Relaxed structures from a DFT study of the aqueous oxidation of the Si-H bond of Si(SiH3)3-H (a cluster model of silicon) by H2O2; no further explicit waters, one-step oxidation

They can include metastable forms and fragments. Learned potentials proposed many of the starting structures.

The reactants' complex (12 H, 2 O and 4 Si atoms, singlet), relaxed in B3LYP-D4 in a continuum of water:
18
pbc="F F F"
Si -0.992 0.731 1.902
Si -0.603 -1.165 0.575
Si -1.355 -0.784 -1.615
Si 1.682 -1.699 0.538
H -1.357 -2.312 1.158
O 1.702 2.086 -1.034
O 0.629 2.989 -1.347
H -0.366 1.928 1.278
H -2.451 0.985 2.035
H -0.415 0.559 3.262
H -0.498 0.25 -2.255
H -1.272 -2.028 -2.426
H -2.761 -0.301 -1.627
H 2.444 -0.606 -0.122
H 2.209 -1.877 1.917
H 1.912 -2.957 -0.222
H 1.421 1.259 -1.468
H 0.07 2.942 -0.548

The products' complex (12 H, 2 O and 4 Si atoms, singlet), relaxed in B3LYP-D4 in a continuum of water:
18
pbc="F F F"
Si -1.95 -0.879 -0.299
Si 0.254 -0.057 -0.441
Si 0.882 0.137 -2.695
Si 0.311 2.066 0.579
H 0.891 -0.719 3.417
O 0.712 -1.52 2.899
O 1.331 -1.106 0.287
H -2.347 -1.066 1.124
H -2.897 0.083 -0.926
H -2.084 -2.19 -0.99
H -0.06 1.06 -3.382
H 2.26 0.683 -2.823
H 0.835 -1.183 -3.379
H -0.061 1.972 2.017
H -0.654 2.979 -0.094
H 1.668 2.671 0.493
H -0.249 -1.641 2.966
H 1.156 -1.29 1.246
